Simulation summary

| crystal | space group | case | method | remark | result |
|---|---|---|---|---|---|
| SrMgRuSi$_{2}$ | #129 | - | DFT-PBEsol | - | incompressibility 88 GPa |
| Nd(OH)3 | P63/m | (21-30) surface | DFT-r2SCAN | - | specific surface energy 0.47 J/m^2 |
| Mg$_{12}$CdZn$_{2}$TcTe$_{16}$ | #121 | - | r²SCAN+rVV10 | the magnetic order is undecided | magnetization M 0.16 μB per atom |
| Pt$_{2}$CoGa(213) | #139 | - | DFT-r2SCAN | - | workfunction 4.89 eV |
| HfSb | Cmcm | - | DFT-r2SCAN | - | incompressibility 105 GPa |
| LaYSe3 | Pnma | - | r²SCAN+rVV10 | - | cell volume per atom 27.7 Å³/atom |
| VW$_{2}$CoB$_{3}$ | #63 | - | DFT-r2SCAN | - | cell volume per atom 9.8 Å³/atom |
| ZrSb3 | P21/m | - | r²SCAN+D4 | - | magnetization M 0.00 μB per atom |